Simulation summary

Calculations on a surface O atom (bonded to 3 Hf, and to Al of the adsorbate; 3.1 Å below the adsorbate-free surface's top heavy atom) beside intact adsorbed AlMe3 on amorphous HfO2 with a surface fluorine density of 6.7 nm⁻² (coverage 0.84 per nm²) with r2SCAN+rVV10 (remark: one small patch, and a learned potential made the glass; the surface is metastable, as it has a lower form) yield a length of the shortest oxygen–hafnium bond of 2.17 angstrom, a longest O–Hf bond length of 2.27 angstrom and an O–Al(ads) bond length of 1.89 angstrom.